## FeRh2In (P4/mmm), -1.5% uniaxial strain along [100]
hybrid DFT (HSE06) results
calculated band gap: 0.00 eV

## ordered Ge0.8Si0.2 (C2/m)
PET-OMat-S (machine-learned potential) results
mean lattice thermal conductivity at 300 K: 35.98 W/(m K)
mean lattice thermal conductivity at 300 K with a single isotope of each element: 40.23 W/(m K)

## Hg4SSe3 (Pmmm)
DFT (LDA) results
remark: doubtful
density of states within about 0.2 eV of the Fermi level: 0.451 states/eV per atom

## V3MnSe8 (P-3m1)
rVV10 results
bulk modulus: 41 GPa

## SnPb2CaTe4 (P2/m), +2.4% strain along the [001] axis, no transverse cell relaxation
DFT (PBEsol) results
lowest optical phonon at the zone centre (negative if imaginary): 15.77 cm⁻¹

## ordered Sn0.125Si0.375Ge0.5 (Pm)
MS-B86bl results
remark: doubtful: it includes the strain energy of another functional's geometry
energy of mixing from SnGe and SiGe in the Pmna structure: 42.37 meV/atom

## Pt2RhGe2 (P-3m1)
DFT (PBEsol) results
volume: 16.3 Å³/atom

## Cs2PuBrCl5 (Cm)
TM results
magnetic moment: 0.44 μB/atom